compound	system	theory	remark	result
pristine (010) facet of Pnma NiSi (smallest lattice constant b)	surface Si atom (bonded to 4 Ni and Si, and to Si of the adsorbate; 0.1 Å above the adsorbate-free surface's top heavy atom) beside intact adsorbed SiH2Cl2, coverage 0.89 per nm²	RPBE ΔSCF on r2SCAN+rVV10 geometries	its lab check passed, but had no case like this; the thin slab distorts; the surface is metastable, as it has a lower form; at best metastable, as a reacted form is lower	core-level Si 2p3/2 binding energy (from the Fermi level, calibrated to one measured line) 99.28 eV; core-level Si 2p3/2 binding-energy shift (relative to the substrate's own line) -0.40 eV
p(2×2) asymmetric-dimer reconstruction of clean Si(100)	Si atom (bonded to 3 Cl and Si, and to Si of the surface) of intact adsorbed Si2Cl6, coverage 0.85 per nm²	HSE06 ΔSCF on r2SCAN+rVV10 geometries	its lab check passed, but had no case like this; at best metastable, as a reacted form is lower	core-level Si 2p3/2 binding energy (from the vacuum level of the adsorbate-free surface, calibrated to one measured line) 106.91 eV; core-level Si 2p3/2 binding-energy shift (relative to the substrate's own line) 2.61 eV